DFT results

* Y3Zr2N4 [P-3m1], neutral vacancy on the yttrium sublattice (6-fold site), 36-atom cell, from the pure elements: GGA-PBEsol E_form 4.77 eV
* In3Al3PSb5 [P3m1], neutral indium-on-aluminum antisite (site 3 of 3), 36-atom cell, from the pure elements: GGA-PBEsol (remark: doubtful: it includes the strain energy of another functional's geometry) E_form 0.11 eV
* Y3ScIr4 [P4/mmm], neutral Ir-on-Sc antisite, 32-atom cell, from the pure elements: GGA-PBEsol E_form 3.64 eV
* SrCaZn2As3 [P-1], neutral Zn-on-Ca antisite, 28-atom cell, from the pure elements: HSE06 (remark: doubtful: it includes the strain energy of another functional's geometry) E_form 3.12 eV
* PbSn4S5 [I4], neutral sulfur-on-tin antisite, 30-atom cell, from the pure elements: r²SCAN (remark: doubtful: the cells may differ in a second way, such as a distortion that only some of them made, so their differences needn't come from the stated change) E_form 0.73 eV
* Ge4Si [I41/amd], neutral Ge-on-Si antisite, 50-atom cell, Si-rich: GGA-PBEsol E_form -0.05 eV
* BaCaAu2Sb2 [P-3m1], neutral vacancy on the barium sublattice, 24-atom cell, from the pure elements: rMS-RPBEl (remark: doubtful: it includes the strain energy of another functional's geometry) E_form 3.45 eV
* Mo3RuFe8 [P3m1], neutral vacancy on the iron sublattice (site 2 of 4), 36-atom cell, from the pure elements: r²SCAN (remark: doubtful) E_form 0.85 eV
* LaRuIn [P31m], neutral Ru vacancy (next to 3 In and 6 La), 27-atom cell, from the pure elements: HSE06 (remark: doubtful: it includes the strain energy of another functional's geometry) E_form -0.29 eV
* ScRhZn4 [F-43m], neutral Sc vacancy, 24-atom cell, from the pure elements: PET-MAD-S 1.6 (machine-learned potential) E_form 2.83 eV
* Fr2LiInCl6 [Fm-3m], neutral Kr interstitial, 40-atom cell, from the pure elements: r2SCAN+D4 E_form 2.90 eV
* Al2BiSbO8 [Cmmm], neutral antimony-on-aluminum antisite, 24-atom cell, from the pure elements: GGA-PBEsol E_form 4.76 eV
* La4Zn3Bi8 [Fmm2], neutral oxygen at an interstitial site, 30-atom cell, from the pure elements: MACE-MPA-0 (machine-learned potential) E_form -2.97 eV
* WMoGe2Si2 [Amm2], neutral Ge-on-Si antisite (next to 3 Ge, 3 Mo, 2 Si and 2 W), 36-atom cell, from the pure elements: r2SCAN+SOC (remark: doubtful: it includes the strain energy of another functional's geometry) E_form 0.57 eV
* TaMo2N3 [P-31m], neutral vacancy on the nitrogen sublattice, 36-atom cell, from the pure elements: HSE06 (remark: doubtful: it includes the strain energy of another functional's geometry) E_form 2.13 eV
* BaPd2PAs [I4/mmm], neutral vacancy on the phosphorus sublattice, 30-atom cell, from the pure elements: r²SCAN E_form 0.85 eV
* CsYCdBr6 [P312], neutral lithium at an interstitial site, 27-atom cell, from the pure elements: optPBE-vdW (remark: doubtful: it includes the strain energy of another functional's geometry) E_form -0.53 eV
* Ga7AlN6P2 [Cm], neutral aluminum-on-gallium antisite (site 6 of 7), 32-atom cell, from the pure elements: rev-vdW-DF2 (remark: doubtful: it includes the strain energy of another functional's geometry) E_form -1.36 eV
* GaAlPSb [P-4m2], neutral Al-on-Ga antisite, 32-atom cell, from the pure elements: HSE06 (remark: doubtful: it includes the strain energy of another functional's geometry) E_form -0.26 eV
* AuCuIn2Sn4 [P3m1], neutral In-on-Sn antisite (next to 3 Cu), 32-atom cell, from the pure elements: PET-MAD-S 1.6 (machine-learned potential) E_form -0.19 eV
* Cs3IrF6 [C2/m], neutral vacancy on the cesium sublattice (9-fold site), 30-atom cell, from the pure elements: r²SCAN E_form 2.97 eV
* In4GaAl3P8 [Cm], neutral phosphorus-on-indium antisite (site 2 of 3), 32-atom cell, from the pure elements: r²SCAN E_form 2.55 eV
* TaNb7As3P5 [C2], neutral niobium-on-arsenic antisite (next to 6 Nb), 32-atom cell, from the pure elements: r²SCAN E_form 4.43 eV
* Nb2Mo2S7Se [P3m1], neutral vacancy on the sulfur sublattice (site 7 of 7), 36-atom cell, from the pure elements: TM (remark: doubtful: it includes the strain energy of another functional's geometry) E_form 2.97 eV